Computed values

Task: estimate the r2SCAN meta-GGA result for SrLa2Mg3 (P4/mmm).
Answer: plasma frequency ωp 2.70 eV, Fermi-surface rms average of vF 3.39 ×10⁵ m/s, interconnect figure of merit ρλ 24.5 ×10⁻¹⁶ Ω m², lowest Drude plasma frequency 2.38 eV, Drude plasma energy (maximum over directions) 2.85 eV and ρλ product along the best axis 22.8 ×10⁻¹⁶ Ω m²